DFT results

According to PBEsol, the CuCo6 (11-20) surface (space group No. 166) (film thickness 6.1 Å) has a calculated band gap E_g of 0.0 eV.
According to HSE06@PBE, GaAl2InSe6 (space group No. 8) has a calculated band gap E_g of 1.1 eV.
At the PBE+D4 level, the (100) face of CaN2 (calcium pernitride) (space group No. 139) (film thickness 10.6 Å) shows a DOS near E_F (about ±0.2 eV) of 0.450 states/eV per atom.
At the HSE06@PBE level, the (10-10) surface of wurtzite ZnSe (space group P63mc) (10.3 Å film) shows a calculated band gap E_g of 2.7 eV. Experiment gives bulk ZnSe (wurtzite, P63mc) a band gap of 2.79 eV (300 K, direct).
At the LDA level, AgCo3 (space group No. 221) shows a DOS near E_F (about ±0.4 eV) of 1.295 states/eV per atom, a spin polarization ratio near the Fermi energy of -74.12 % and a highest spin moment of any atom of 1.665 μB.
At the PBE level, ZrTe (zirconium monotelluride) (space group No. 187) shows a bulk modulus B of 95 GPa.
At the HSEsol level, the Zn3S2Se (11-20) surface (space group No. 160) (film thickness 7.7 Å) shows a calculated lowest direct bandgap of 3.537 eV.
At the PBEsol level, the point defect Mg_{Sn} (q = 0) in MgSnN2 (magnesium tin nitride) (space group No. 160) (periodic cell with 28 atoms) shows a net spin magnetic moment per cell of 2 μB and a highest spin moment of any atom of 0.562 μB.
According to r2SCAN+D4, the point defect As_{S} in ordered AlSe0.75S0.25 (space group No. 156) (25% As-doped) (remark: doubtful) has a net spin magnetic moment per cell of 1 μB.
According to PBE, the (100) surface of LaCuSbO (space group P4/nmm) (4.1 Å film) has an average nearest-neighbor distance ⟨d_NN⟩ of 2.397 Å, a geometric slab thickness excluding atomic radii of 3.270 Å and a minimum interatomic distance of 2.292 Å.
At the PBEsol level, the TiSiGe (110) surface (space group No. 22) (film thickness 8.4 Å) shows a DOS near E_F (about ±0.2 eV) of 0.566 states/eV per atom.
At the PBE level, the (110) surface of Ru (space group Fm-3m) (13.2 Å film) shows a workfunction of 4.1 eV. When Ru (hcp, P63/mmc) is measured, the work function is 4.52 eV (photoelectric).
At the PBE level, WV2TiO10 (space group No. 31) shows a V/N of 16 Å³ per atom.
At the PBEsol level, Ta2BiGe2Sb (space group No. 99) shows a lattice parameter a of 3.755 Å, a c lattice constant of 8.219 Å, a crystallographic density D_x of 12.01 g/cm³, an average nearest-neighbor distance ⟨d_NN⟩ of 2.761 Å and an average bond length from Ta to its 9 closest atoms of 2.845 Å.
At the PBE level, the point defect Va_{F} (q = 0) (site 2 of 4) in ordered Mg0.75Cd0.25F2 (space group No. 47) (periodic cell with 36 atoms) (remark: doubtful: a missing or small moment may come from starting with too little spin, or none) shows a net spin magnetic moment per cell of 0.000 μB and a highest spin moment of any atom of 0.000 μB.
According to AM05, HgCd4MgSeS5 (space group No. 8) has a harmonic mean of the directional hole effective masses of 0.369 m₀ and an excess enthalpy over a mechanical mixture of Cm MgCd4HgSe6 and Cm MgCd4HgS6 of 5.556 meV/atom.